Simulation summary

Bi2Ge2S5 in P3m1, #156, P3m1 order with 43% unlike pairs by rev-vdW-DF2 → energy relative to the P-3m1 ordering with 29% unlike pairs 18.93 meV atom⁻¹